{"compound": "polar orthorhombic (Pca21) Hf0.5Zr0.5O2 with Yb on 18.8% of the cation sites and compensating vacancies on 4.69% of the O sites", "system": "stress-free, one quasi-random Hf13Zr13Yb6O61 cell", "method": "r2SCAN+rVV10", "remark": "the polar phase is strongly distorted", "mean Born effective charge of Yb [e]": 3.88, "mean Born effective charge of Hf [e]": 5.12, "mean Born effective charge of Zr [e]": 5.23, "mean Born effective charge of O [e]": -2.59}